{"formula": "ordered GeAl₀.₅Ga₁.₅O₄", "sg": "P1", "xc": "HSE06", "remark": "doubtful: it includes the strain energy of another functional's geometry", "ΔE_mix vs. Ama2 GeGa₂O₄ and Ama2 GeAl₂O₄ [meV per atom]": 1.313}
{"formula": "Sr₄SbTe₂Cl", "sg": "I4/mmm", "xc": "SevenNet-0+D3(BJ) (machine-learned potential)", "remark": "without LO-TO splitting", "highest phonon wavenumber at q = 0 (without LO–TO splitting) [1/cm]": 134}
{"formula": "Ca₃SnS₄", "sg": "P4/mmm", "xc": "PBEsol", "remark": "doubtful: the gap is so narrow that the bands may be inverted", "conduction-band effective mass [mₑ]": 0.09}
{"formula": "ordered W₃Ge₀.₅Si₀.₅", "sg": "Pm-3", "xc": "r²SCAN", "electron-phonon mass enhancement parameter λ": 0.503, "electronic mean free path at T = 300 K [nm]": 6.474}